First-principles data

| Formula | Symmetry | Method | Remark | Formation energy per atom [eV per atom] |
|---|---|---|---|---|
| Ti$_{3}$S$_{4}$Se$_{2}$ | P3m1 | rev-vdW-DF2 | doubtful: it includes the strain energy of another functional's geometry | -1.37 |